Calculated properties

Na2La2Ti3O10 (I4/mmm) / GGA-PBEsol (remark: doubtful) / hole eff. mass (directional harmonic avg.): 1.675 mₑ